DFT results

clean (111) surface of copper, reaction [C4H9S]* + Cu(hfac)2 → hfac* + [C4H9S]Cu(hfac)* (Cu(hfac)2 = bis(hexafluoroacetylacetonato)copper) at a full inhibitor layer of butanethiol (bound by BuSH → C4H9S* + ½ H2; 6.1 per nm²), lateral cell area: 1.48 nm² by r²SCAN+rVV10 (remark: a surface atom is drawn up, over an unknown barrier; an inhibitor lifts off the surface, over an unknown barrier; includes a rearrangement of the surface) -> reacting Cu-S distance at the transition state 2.20 Å, reacting Cu-O distance at the transition state (shortest of 3) 1.87 Å, reacting Cu-O distance at the transition state (longest of 3) 3.99 Å